Calculated properties

TlSbTeO6 (P312), +2% biaxial strain in the (0001) plane / HSEsol / theoretical direct band gap: 2.693 eV
InAl2N3 (P-3m1), -0.8% uniaxial strain along [11-20] / DFT-r2SCAN / theoretical direct band gap: 3.516 eV
MgCd2Zn3Se6 (Pmm2) / DFT-HSE06 / theoretical direct band gap: 2.103 eV
K4ZnP2 (R-3m) / DFT-HSE06 / theoretical direct band gap: 1.835 eV
CsRb2TcO4 (I-4) / HISS / theoretical direct band gap: 3.262 eV / Voigt–Reuss–Hill shear modulus: 9.14 GPa / modulus of elasticity (Hill average): 24.71 GPa / elastic stiffness coefficient c11: 61.28 GPa / elastic stiffness coefficient c12: 20.23 GPa / elastic stiffness coefficient c13: 24.08 GPa
Li2Ba2ZrS5 (C2/m), -1% biaxial strain in the (001) plane / DFT-HSE06 / theoretical direct band gap: 2.203 eV
Mg4ZnS5 (R3m) / PBEsol0 / theoretical direct band gap: 4.438 eV
Al2GeSe (I-42d), +3% biaxial strain in the (001) plane / DFT-PBEsol / theoretical direct band gap: 1.080 eV
ZnC4H4S4 (C2) / DFT-HSE06 / theoretical direct band gap: 3.291 eV
InGa2AlP4 (P-4m2) / revM06 / theoretical direct band gap: 3.395 eV
NaPt2S3 (R-3m), on the lattice of NaPt2Se3 / GW (G₀W₀@HSE06) / theoretical direct band gap: 2.275 eV
KBrF2 (P63/mmc) / GW (G₀W₀@r2SCAN) / theoretical direct band gap: 7.043 eV
Ag2WTe4 (I-42m) / DD-r2SCANH / theoretical direct band gap: 1.295 eV
Al4BAs5 (R3m) / DFT-r2SCAN / theoretical direct band gap: 0.641 eV
SnO2 (Ama2) / mBJ / theoretical direct band gap: 4.611 eV [experiment: SnO2 (P42/mnm): band gap 3.5 eV (n-type electrode)]
rhombohedral MoS2, +3% uniaxial strain along [0001] / rev-vdW-DF2 / theoretical direct band gap: 1.760 eV